First-principles data

DFT (PBE) run on monoclinic HfO2 (P21/c) finished: energy relative to the fluorite structure = -79.75 meV/atom